Calculated properties

sinoite (disilicon dinitride oxide), Co$_\text{Si}$, charge -2, spin 3/2, about C1 symmetry, nucleus: Co with 1 O at 1.87 Å and 3 N at 1.95 to 1.96 Å, part of the defect and with the most spin by DD-PBE0 on HSE06 geometries => net spin within the atom's Voronoi cell 2.697 electrons
entrance-channel complex of the gas-phase W(CH$_3$)$_6$ + Cl → W(CH$_2$)(CH$_3$)$_5$ + HCl abstraction, multiplicity = 2 by PBE0-D3(BJ)//ωB97X-D3(BJ) (remark: not checked against measurements) => H − H(separated reactants) at 298 K -54.9 kJ/mol
single W adatom on Ta(110) with Mg in a quarter of its top layer by DFT-PBEsol (remark: not checked against measurements; the adatom is metastable, as it's lower once it enters or rearranges the surface; the added element's arrangement is assumed) => ΔE$_{hop}$, easy direction 1.841 eV, adatom–substrate atom exchange barrier 0.894 eV
CH$_3$CH$_2$I adsorbed on a (110) molybdenum surface already carrying 2.3 acetylacetonate groups per square nanometer, 1.75 nm² cell, acac: acetylacetonate by rev-vdW-DF2 (remark: this method missed its lab check on clean surfaces; the layer has a lower arrangement that the search missed; the clean surface's cell may differ in width) => change in adsorbate binding energy from the clean surface (positive = weakened, negative = strengthened) 0.45 eV
SiF$_2$N(CH$_3$)$_2$(ads) → SiFN(CH$_3$)$_2$(ads) + F(ads) on HfSi(210) (Si termination, b < c < a setting) by r2SCAN+rVV10//rev-vdW-DF2 (remark: not checked against measurements) => reaction energy for separately adsorbed reactants and products -0.15 eV
3C-SiC (F-43m) with Zn on 3.12% of the C sites (1.5×10²¹ cm⁻³), periodic array of neutral dopants, at the undoped r2SCAN lattice, no spin-orbit coupling by HSE06 on r2SCAN geometries (remark: not checked against measurements; the valence band edge is ill-defined) => computed centre of gravity of the minority-spin impurity band in the band gap above the top of the valence band 1.86 eV, computed minimum energy E$_{min}$ of the impurity-derived minority-spin gap states (vs. VBM) 1.86 eV, computed minority-spin in-gap impurity band maximum above the valence band edge 2.18 eV, degree of filling of the minority-spin dopant band in the forbidden gap 100 %, Zn contribution to the minority-spin impurity band in the band gap 27 %, combined contribution of the sites adjacent to the Zn dopant to the spin-minority defect band in the gap 32 %
bare Cu(100) substrate, ordered monolayer of the carboxylic acid C7H5F9O2 (R-COOH → RCOO* + ½ H2, R = 1H,1H,2H,2H-perfluorohexyl) by rev-vdW-DF2 (remark: this kind of calculation missed its lab check) => grafting density giving the lowest per-molecule energy (of 2.25, 2.63 and 3.16) 2.25 molecules/nm²
gaseous InF2, name: indium difluoride by binary-encounter-Bethe (BEB) theory on G0W0 levels//ωB97X-D3(BJ) (remark: this method missed its lab check) => peak electron-impact total ionization cross section (TICS) 6.67 Å²
second intermediate in the aqueous cleavage of the Si-Si bond of SiH2-Si on an edge of a ten-atom cage cut from silicon and capped with H, as on a (100) face (a cluster model of silicon) by HF, 3 further explicit waters, etchant at 1 mol/L, associative path; at this point: with the bond broken and a new group on the center by B3LYP-D4/C-PCM => Si–Si distance to the leaving group 2.979 Å, d(Si–F) of the new bond 1.696 Å, angle between the newly formed bond and the leaving-group bond 171 degrees
uncoated rutile-phase TiO$_2$(110), ordered monolayer of the sulfonic acid C18H38O3S (R-SO3H → RSO3* + H*, R = octadecyl, H* on a surface anion) by r2SCAN+rVV10 on rev-vdW-DF2 geometries (remark: this kind of calculation missed its lab check; sensitive to the slab's thickness; at one density or more, not every molecule is bonded to the surface; at one density or more, protons moved, so the layer isn't quite the equation's product) => grafting density giving the lowest per-molecule energy (of 2.61, 3.49 and 5.23) 2.61 molecules/nm²
silicon vacancy near the interface of HfO$_2$/SiO$_2$ on the (110) surface of Si, 6.5 Å into the Si from interface 4, the lower (110) face of Si against SiO2, at a site bonded to 4 Si by DFT-HSE06 (remark: one site in one model; a nearby site is lower; a lower state of another sort isn't counted; this method missed its lab check) => thermodynamic transition level ε(-1/-2) relative to the Si valence band maximum 0.88 eV, separation of the Si conduction-band bottom from the -1/-2 charge-state transition level, E$_{CBM}$ − ε 0.24 eV, thermodynamic transition level ε(-1/-2) relative to the valence band maximum of amorphous HfO$_2$ 3.45 eV, thermodynamic transition level (-1/-2), energy below the conduction band minimum of amorphous HfO$_2$ 2.10 eV, thermodynamic transition level ε(-1/-2) relative to the valence band maximum of amorphous SiO$_2$ 4.46 eV, thermodynamic transition level (-1/-2), energy below the conduction band minimum of amorphous SiO$_2$ 3.02 eV
sapphire (alumina), (Hf$_\text{Al}$ + Ge$_\text{Al}$) complex, most favourable atomic arrangement for each defect charge by DFT-HSE06 (remark: the supercell may bias an open shell's anisotropy; not checked against measurements) => dE_f/dε_∥ ((001) biaxial strain, tension positive, charge state -1, E$_F$ = E$_{VBM}$) -869 meV/%, strain derivative of the defect formation energy under uniaxial tension along [100], charge state -1, Fermi level at the VBM -305 meV/%
otherwise H-terminated Ge(001)-(2×1), reaction GeCl3* + H* → GeCl2* + HCl(g) (elimination from an adsorbed fragment; the group's Cl leaves with the other site's H) at neighbouring atoms of two dimers in one row (Ge-GeCl3 and Ge-H), A = 2.56 nm² per surface cell by transition-state theory on HSE06-D3(BJ)//r2SCAN+rVV10 (remark: not checked against measurements; the products lie above the transition state) => log10 of the rate constant in s⁻¹ at 300 °C -4.7, log10 of the rate constant in s⁻¹ at 400 °C -1.9, log10 of the rate constant in s⁻¹ at 500 °C 0.2
Al(N(CH3)2)2(dmap) adsorbed on Al-terminated NiAl(100), dmap: 1-dimethylamino-2-propoxide by RPBE//rev-vdW-DF2 (remark: the same calculation in rev-vdW-DF2 missed its lab check on binding energies) => harmonic Gibbs free energy of adsorption at 10 Pa and 200 °C 0.46 eV, harmonic Gibbs free energy of adsorption at 10 Pa and 300 °C 0.79 eV, harmonic Gibbs free energy of adsorption at 10 Pa and 400 °C 1.13 eV
interstitial H in a non-crystalline In-Ga-Zn mixed oxide (In:Ga:Zn = 10:1:1 by moles of metal), number of atoms: 177, sample index: 5 by r2SCAN + transition-state theory (remark: a learned potential made the glass; the activation energy is too high, to judge by measurements) => effective activation energy of defect diffusion, charge state +1, 100 to 400 °C 1.09 eV, base-10 logarithm of the diffusivity prefactor D$_0$ in cm²/s in the +1 charge state, 100–400 °C -1.5
zinc-blende ZnS [F-43m], Na on Zn's site next to Na on Zn's site, charge 0, atom: S with 1 S at 2.10 Å, 2 Zn at 2.40 Å and 1 Na at 2.61 Å, 2.1 Å from the defect by PBEsol ΔSCF on r2SCAN geometries (remark: such values missed their lab check, which had only other elements; less sure, as charge may have moved towards the hole) => S 2p core-level shift relative to the perfect crystal 0.90 eV